Computed values

formula & symmetry & case & theory & remark & result & measured \\
\hline
Ti$_{3}$SnO$_{8}$ & P2, monoclinic & phosphorus dopant on an oxygen site (site 2 of 4), 1/16 substitution & PBEsol & doubtful & calculated maximum gap around the Fermi energy 0.854 eV & - \\
Cu$_{4}$Hg$_{2}$Si$_{2}$Te$_{5}$S$_{3}$ & P1, triclinic & - & HSE06 & - & average volume per atom 25.2 Å³/atom & - \\
Cu$_{2}$ZnAsS$_{4}$ & I$\bar{4}$2m, tetragonal & - & PBEsol & - & DOS near E$_{F}$ (about ±0.4 eV) 0.320 states/eV per atom & - \\
Fr4HgAsP & P21/m & - & PET-MAD-S 1.6 (machine-learned potential) & - & incompressibility 15 GPa & - \\
Ga$_{4}$As$_{2}$PBi & P$\bar{4}$2m, tetragonal & - & SG4 & - & average volume per atom 23.9 Å³/atom & - \\
Zr$_{4}$TiC$_{4}$N & Imm2, orthorhombic & - & r2SCAN & - & density ρ 6.380 g/cc; ⟨d$_{NN}$⟩ 2.288 Å; a 3.273 Å; lattice parameter b 4.622 Å; c-axis length 16.34 Å; Ti–neighbour distance averaged over the 6 closest atoms 2.284 Å & - \\
FePtNi$_{2}$ & P4/mmm, tetragonal & neutral iron-site vacancy, 32-atom host supercell, chemical potentials taken from the elemental phases & r²SCAN+rVV10 & doubtful: it includes the strain energy of another functional's geometry & defect formation energy 1.86 eV & - \\
CdHg$_{3}$Se$_{3}$Te & R3m, rhombohedral & neutral selenium-site vacancy, 32-atom host supercell, chemical potentials taken from the elemental phases & SevenNet-l3i5 (machine-learned potential) & - & defect formation energy 1.31 eV & - \\
Sc2SbS & Pnma & - & vdW-DF-cx & - & DOS near E$_{F}$ (about ±0.4 eV) 0.457 states/eV per atom & - \\
TlAlF$_{4}$ & C2/c, monoclinic & neutral fluorine-site vacancy (2-fold site), 24-atom host supercell, chemical potentials taken from the elemental phases & SevenNet-0 (machine-learned potential) & - & defect formation energy 5.25 eV & - \\
ZrTiSnS$_{6}$ & - & ultrathin sheet & LDA & - & electron affinity 6.21 eV & - \\
K$_{3}$TaSeTe$_{3}$ & R3m, rhombohedral & bismuth dopant on a tellurium site, 1/12 substitution & HSE06 & - & substitution energy E$_{sub}$ 2.46 eV & - \\
B2 IrAl & - & scandium dopant on an iridium site, 1/16 substitution & r2SCAN & - & substitution energy E$_{sub}$ 1.99 eV & - \\
Mg$_{3}$ZrAu$_{2}$ & Pmc2$_{1}$, orthorhombic & (110) face, 4.0 Å thick film & HSE06 & doubtful: it includes the strain energy of another functional's geometry & surface energy γ 1.17 J/m² & - \\
HfZr$_{2}$S$_{6}$ & R$\bar{3}$, rhombohedral & ultrathin sheet, 2 layers thick & HSE06+D3 & - & electron affinity 5.07 eV & - \\
V$_{2}$WSi$_{6}$ & C222, orthorhombic & neutral tungsten-site vacancy, calculated in a cell of 36 atoms & HSE06 & - & DOS near E$_{F}$ (about ±0.4 eV) 0.292 states/eV per atom & - \\
LaAl$_{2}$SnSi & Cmcm, orthorhombic & - & HSE12s+SOC & - & DOS near E$_{F}$ (about ±0.4 eV) 0.533 states/eV per atom & - \\
ordered Mg$_{0.75}$Cd$_{0.25}$O & Cmmm, orthorhombic & gallium dopant on a cadmium site, 1/4 substitution & SevenNet-l3i5 (machine-learned potential) & - & substitution energy E$_{sub}$ 0.03 eV & - \\
Hf$_{3}$GeO$_{8}$ & P2/m, monoclinic & neutral oxygen-site vacancy (site 4 of 4), 24-atom host supercell, chemical potentials taken from the elemental phases & r2SCAN & - & defect formation energy 7.30 eV & - \\
ZrSn$_{4}$Se$_{10}$ & P$\bar{3}$m1, trigonal & neutral tin-site vacancy (site 2 of 2), calculated in a cell of 45 atoms & LDA & doubtful: the cell's symmetry or starting geometry may have kept it from a lower structure & calculated E$_{gap}$ (HOMO-LUMO) 0.000 eV & - \\
MgPdCuO$_{4}$ & Imma, orthorhombic & gold dopant on a copper site, 1/4 substitution & PBEsol & - & substitution energy E$_{sub}$ 2.03 eV & - \\
PrTiGe & P4/nmm, tetragonal & (100) face, 4.0 Å thick film & PBEsol+SOC & - & vacuum work function 2.99 eV & - \\
Pt8Ge & I4/mmm & (100) surface, 16.5 Å film & PBEsol & - & DOS near E$_{F}$ (about ±0.2 eV) 1.048 states/eV per atom & - \\
Al$_{6}$As$_{5}$Sb & R3, rhombohedral & neutral aluminum-site vacancy (site 4 of 4), calculated in a cell of 48 atoms & r2SCAN & - & mean outward displacement of first-shell atoms from the defect site -0.072 Å; maximum atomic displacement in the host lattice 0.175 Å & - \\
Pd$_{6}$Ga$_{8}$Al & R$\bar{3}$, rhombohedral & - & MACE-MPA-0 (machine-learned potential) & - & average volume per atom 16.6 Å³/atom & - \\
LaCmCl$_{6}$ & P$\bar{6}$, hexagonal & - & DD-r²SCANH & - & net magnetic moment μ 0.88 μ_B/atom & - \\
La$_{6}$Rh$_{2}$CoPt & R3, rhombohedral & palladium dopant on a rhodium site (next to 1 Co and 6 La), 1/8 substitution & r2SCAN & - & a 7.167 Å; c-axis length 19.81 Å; doped-site bond distance d$_{avg}$, averaged over the 7 nearest neighbours 3.012 Å; volume change per atom 0.370 % & - \\
CoPt3Ni3 & R3m & (11-20) surface, 5.3 Å film & GAM & - & DOS near E$_{F}$ (about ±0.2 eV) 1.633 states/eV per atom; spin polarization near E$_{F}$ -75.61 %; maximum spin magnetic moment on a single atom 2.091 μ_B & - \\
TaVFe$_{4}$ & F$\bar{4}$3m, cubic & - & r2SCAN & - & DOS near E$_{F}$ (about ±0.4 eV) 0.743 states/eV per atom; spin polarization near E$_{F}$ 43.23 %; maximum spin magnetic moment on a single atom 2.415 μ_B & - \\
HfZrS3Te & P-3m1 & - & HSE06+D3(BJ) & - & DOS near E$_{F}$ (about ±0.4 eV) 0.190 states/eV per atom & - \\
chalcopyrite CuAlTe$_{2}$ & - & - & GW (G₀W₀@r²SCAN) & - & calculated maximum gap around the Fermi energy 1.876 eV; calculated E$_{gap}$ (HOMO-LUMO) 1.876 eV & band gap 2.06 eV (chalcopyrite, 300 K) \\
AgCu$_{2}$ & I4/mmm, tetragonal & (110) face, 5.7 Å thick film & PBEsol & - & vacuum work function 4.68 eV & - \\